CrLiS2 [No. 12] (external pressure of 6 GPa) was studied in AM05, where its max. atomic spin moment m_s equals 2.568 μ_B. In the lab, CrLiS2 (P-3m1) at ambient pressure shows an ordered moment of 2.26 μB (for Cr, powder neutron diffraction).

Within revTPSS, La2Ni4GeSb3 [P-4m2] (remark: doubtful: it includes the strain energy of another functional's geometry) is found to have a formation energy from the elements of -0.76 eV per atom.

LiLa2AgO2S2 [P-4m2] was studied in vdW-DF-C09, where its calculated band gap equals 2.39 eV.

Within DFT-PBEsol, Ni4Pt3Co [No. 44] (under biaxial strain of -1% in the (100) plane) is found to have a calculated band gap of 0.00 eV.

Within DFT (r2SCAN), Au4PdCa5 [No. 123] is found to have a density ρ of 7.878 g/cc, an average nearest-neighbour interatomic distance of 3.097 Å, a length of lattice vector a of 3.584 Å, a c of 17.97 Å and a mean first-shell distance ⟨R⟩ for the Au site of 3.245 Å.

Co8TiNb2Ta [No. 156] was studied in AM05 (remark: doubtful: it includes the strain energy of another functional's geometry), where its formation energy from the elements equals -0.21 eV per atom.

Within hybrid DFT (HSE06), VLiCs2I6 [No. 164] (+3% [0001] uniaxial strain) is found to have a net magnetization of 0.20 μ_B/atom.

Cu2YMg [No. 225] was studied in hybrid DFT (HSE06), where its calculated band gap equals 0.00 eV.

Within MEAM (force field), Pt4Mo [No. 87] ((001) in-plane biaxial strain of +2.4%, no out-of-plane cell relaxation) is found to have a strain-induced change in total energy of 28.41 meV atom⁻¹ and a mean in-plane normal stress in the tension-positive convention of 11.69 GPa.

Within PET-OMat-S (machine-learned potential), Al4CaBaO8 [No. 6] (under biaxial strain of -1.5% in the (100) plane) is found to have a strain-induced change in total energy of 4.040 meV atom⁻¹ and a mean in-plane normal stress in the tension-positive convention of -3.859 GPa.

Within MACE-MPA-0 (machine-learned potential), Mn2NdBaO5 [No. 123] is found to have a V/N of 14.4 Å^3/atom.

Within DFT (LDA), Fe3Al5 [P4/mmm] (remark: doubtful: the average over energy may be far from the value at the Fermi level itself, and can even change the other way) is found to have a D(E) averaged from about 0.2 eV below to about 0.2 eV above E_F of 0.623 states/eV per atom.

C12H11Cl3CoN6 [No. 2] (external pressure of 1 GPa) was studied in HSE06+D3(BJ), where its max. atomic spin moment m_s equals 2.625 μ_B.

Within DFT-PBEsol, Ni5PdPt [No. 44] is found to have a D(E) averaged from about 0.2 eV below to about 0.2 eV above E_F of 1.610 states/eV per atom, a degree of spin polarisation around E_F of -72.25 % and a max. atomic spin moment m_s of 0.708 μ_B.

Within r2SCAN-L, Ni4RhHf5 [No. 123] (remark: doubtful: it includes the strain energy of another functional's geometry) is found to have a formation energy from the elements of -0.49 eV per atom.

Within DFT-PBEsol, La3O [No. 182] is found to have a V/N of 26.3 Å^3/atom.

Within WC, Ag2BaSiO3Se [No. 35] is found to have a calculated band gap of 0.21 eV.

Within SG4, Sc2Pb3O6 [No. 139] (remark: doubtful) is found to have an average electronic part of the relative permittivity of 7.507 and a directionally averaged long-wavelength refractive index of 2.740.

Within r2SCAN+rVV10, Hf5SSe4Te5 [No. 156] (keeping the Pt5SSe4Te5 lattice) is found to have a D(E) averaged from about 0.4 eV below to about 0.4 eV above E_F of 0.228 states/eV per atom.

Fe6GaCd [P4/mmm] was studied in PET-OMat-S (machine-learned potential) (remark: without LO-TO splitting), where its highest optical phonon frequency at Γ equals 264 cm^-1.

Within DFT-PBEsol, MnRb2CsO4 [No. 121] is found to have a formation energy from the elements of -1.71 eV per atom.

Within rev-vdW-DF2, Ge4SSe2Te [No. 6] is found to have a formation energy from the elements of -0.22 eV per atom.

Within SCAN0, CGa4Cl6O [No. 160] is found to have a calculated direct band gap of 4.661 eV.

BiAg3Ca3P2 [No. 174] was studied in PET-MAD-S 1.6 (machine-learned potential), where its Hill shear modulus equals 34.54 GPa, its VRH Young's modulus equals 86.68 GPa, its stiffness matrix element C11 equals 102.5 GPa, its stiffness matrix element C12 equals 39.13 GPa, its stiffness matrix element C13 equals 35.01 GPa and its stiffness matrix element C33 equals 106.8 GPa.

Within DFT-PBEsol, TlTiBr6 [No. 148] is found to have a lowest zone-center optical phonon frequency (negative if imaginary) of 31.41 cm^-1.

Within DFT-PBEsol, Ga4Y [No. 11] is found to have a V/N of 19.1 Å^3/atom.

Within hybrid DFT (HSE06), CmPd3 [No. 221] (+1.5% [110] uniaxial strain) is found to have a calculated band gap of 0.00 eV.

Within DFT (r2SCAN), Cr2Mo3 [No. 123] (+2.4% [001] uniaxial strain) is found to have a length of lattice vector a of 3.017 Å, a c of 15.53 Å, a density ρ of 9.205 g/cc, an average nearest-neighbour interatomic distance of 2.628 Å, a minimum first-shell coordination distance d_min of Mo of 2.616 Å and a longest Mo–neighbour distance in the first coordination sphere of 3.347 Å.

Ru3V [No. 194] was studied in PET-OMat-S (machine-learned potential), where its V/N equals 13.7 Å^3/atom.

GaBP2 [No. 115] was studied in DFT-PBEsol, where its lowest zone-center optical phonon frequency (negative if imaginary) equals 161.0 cm^-1.

LaKF4 [P4/mmm] was studied in TASK, where its calculated band gap equals 8.23 eV.

Within hybrid DFT (HSE06), Sr2Ca2PBiO [No. 107] is found to have a calculated band gap of 1.53 eV.